First-principles data

- chalcopyrite MgSiAs2 (I-42d): DFT-r2SCAN shear modulus 32 GPa, Young's modulus 83 GPa